formula; space group; system; functional; remark; result
chalcopyrite LiInS2; I-42d; -; r2SCAN meta-GGA; -; directional harmonic mean hole mass ⟨1/m_h*⟩⁻¹ 0.704 m₀
BaGa6; No. 123; -; BLYP; -; DOS within ~0.2 eV of E_F 0.401 states/eV per atom
TiNbAl; No. 194; +1.2% shear strain between [11-20] and [1-100]; MACE-MPA-0 (machine-learned potential); without LO-TO splitting; highest Γ-point phonon frequency 350 1/cm
Ir2Ni; No. 164; -; HSE06 hybrid DFT; -; "DOS within ~0.2 eV of E_F 0.512 states/eV per atom; spin polarisation in the vicinity of the Fermi level 8.20 %; largest on-site spin moment 1.261 μB"
CsCdBi; No. 129; +5.4% shear strain between [100] and [001]; r2SCAN meta-GGA; -; "DOS within ~0.2 eV of E_F 0.092 states/eV per atom; E_strain 1.637 meV/atom; tangential stress 0.257 GPa"
Hg5S4Te; No. 119; -; Stillinger-Weber (force field); -; "C44 25.74 GPa; ν_H 0.352; polycrystalline longitudinal sound velocity 3.352 km/s; polycrystalline transverse sound velocity 1.601 km/s; θ_D from the mean sound velocity 179.6 K"
Bi2SO6; C2/c; -; HSE06 hybrid DFT; -; electron effective mass 0.54 m₀
Ga4BAs5; No. 119; -1% uniaxial strain along [100]; PBEsol+D3; -; calculated E_gap 0.5 eV